Computed values

1,2,4-triazole adsorbed on bare TiN(100) (1.16 nm² cell) was studied in rev-vdW-DF2//r²SCAN+rVV10 (remark: not checked against measurements), where its molecular adsorption energy, E(surface + molecule) − E(surface) − E(molecule) equals -1.03 eV. Within HSE06-D3(BJ)//r²SCAN+rVV10, MoCl5 adsorbed on a full inhibitor layer of trimethoxy(propyl)silane (bound by Si(nPr)(OMe)3 + H* → SiC5H13O2* + CH4O; 2.3 per nm²) on hydroxylated monoclinic ZrO2(-111), with 4.5 bridging OH per nm² (1.33 nm² cell) (remark: not checked against measurements; includes a rearrangement of the surface) is found to have a molecular adsorption energy, E(surface + molecule) − E(surface) − E(molecule) of -0.66 eV. Trimethylaluminium adsorbed on bare W(110) (1.13 nm² cell) was studied in RPBE//r²SCAN+rVV10 (remark: not checked against measurements), where its molecular adsorption energy, E(surface + molecule) − E(surface) − E(molecule) equals -0.54 eV. Within ωB97M-V//r²SCAN+rVV10, MoO2Cl2 adsorbed on a full inhibitor layer of butyltrihydroxysilane (bound by Si(nBu)(OH)3 + H* → SiC4H11O2* + H2O; 2.8 per nm²), less one molecule per cell, on amorphous SiO2 with 4.1 OH/nm² (in-plane cell area 1.45 nm²) (remark: not checked against measurements; one patch of a glass that a learned potential made; the slab has a lower form) is found to have a molecular adsorption energy, E(surface + molecule) − E(surface) − E(molecule) of -1.05 eV. Within rev-vdW-DF2//r²SCAN+rVV10, bis(cyclopentadienyl)ruthenium adsorbed on (2×2)-O/Ru(0001) with 1/4 ML of O at hcp sites (in-plane cell area 1.01 nm²) (remark: not checked against measurements) is found to have a molecular adsorption energy, E(surface + molecule) − E(surface) − E(molecule) of -0.87 eV. Within ωB97M-V//r²SCAN+rVV10, dicarbonyl(methylcyclopentadienyl)(nitrosyl)molybdenum adsorbed on beta-Si3N4 (0001) with 6.0 OH and 6.0 NH groups per nm² (in-plane cell area 1.50 nm²) (remark: not checked against measurements; the slab has a lower form) is found to have a molecular adsorption energy, E(surface + molecule) − E(surface) − E(molecule) of -0.89 eV. (cyclopentadienyl)tris(dimethylamido)hafnium adsorbed on a full inhibitor layer of aniline (bound by aniline + OH* → C6H6N* + H2O; 4.2 per nm²) on amorphous HfO2 with 6.7 OH/nm² (in-plane cell area 1.19 nm²) was studied in ωB97M-V//r²SCAN+rVV10 (remark: not checked against measurements; one patch of a glass that a learned potential made), where its molecular adsorption energy, E(surface + molecule) − E(surface) − E(molecule) equals -0.85 eV. Within optB88-vdW//r²SCAN+rVV10, MoO2Cl2 adsorbed on a full inhibitor layer of 3-hexyne (bound by hexyne → C6H9* + ½ H2; 3.0 per nm²), less one molecule per cell, on bare Pt(111) (1.67 nm² cell) (remark: not checked against measurements) is found to have a molecular adsorption energy, E(surface + molecule) − E(surface) − E(molecule) of -1.22 eV.